First-principles data

Within r²SCAN, In at the Σ13 symmetric tilt grain boundary of fcc Cu with boundary plane (431) and tilt axis [-111] (A = 0.98 nm² per solute) (remark: this method missed its lab check) is found to have a segregation energy from a substitutional site in bulk Cu (negative if bound) (most stable site) of -0.92 eV.

Ga at the coincidence-site-lattice (CSL) interface of Cu(111) and trigonal Ta2N(0001) with Ta termination (substitutional solute on the Cu sublattice at 1.0 Å from the interfacial plane, 0.72 nm² per solute, 13:9 supercell matching, rotation 13.9°, in-plane strain in Ta2N of -1.2% and -1.2%) was studied in r²SCAN (remark: not checked against measurements; an idealized interface, with no sites tried inside the Ta2N), where its segregation energy from a substitutional site in bulk Cu (negative if bound) equals -0.16 eV.

As at the Cu(111)/β-Si3N4(0001) coincidence interface (area per solute 0.50 nm², supercell with 9:1 surface cells, rotation angle 0°, in-plane strains in Si3N4 of -0.3% and -0.3%) was studied in r²SCAN (remark: not checked against measurements; an idealized interface, with no sites tried inside the Si3N4), where its segregation energy from a substitutional site in bulk Cu (negative if bound) (most stable site) equals -0.56 eV.

Within PBEsol, Br at the coincidence interface of Cu(111) with N-terminated TiN(111) (one solute atom per 0.66 nm², matched at 4:3 surface cells, rotated by 30°, TiN strained by -2.4% and -2.4%) (remark: not checked against measurements; an idealized interface, with no sites tried inside the TiN) is found to have a segregation energy from a substitutional site in bulk Cu (negative if bound) (most stable site) of 0.05 eV.